First-principles data

Within non-SCC DFTB (tight binding), stishovite (SiO2) (P42/mnm) is found to have an energy difference ΔE with respect to the P3121 phase of 164.2 meV/atom.